With r²SCAN, we obtain for monoclinic La3ZnGaGe4 [Cm] a B_0 of 71 GPa.
With r²SCAN, we obtain for stannite CuZn2InS4 (remark: without LO-TO splitting) an ω_max(Γ) of 337 cm^-1.
With HSE, we obtain for orthorhombic ScInN2 [Pmc21] a formation energy of -0.9 eV per atom.
Calculations on a (100)-oriented surface of orthorhombic TiTa6W5 [Immm] with r²SCAN yield a work function of 4.8 eV.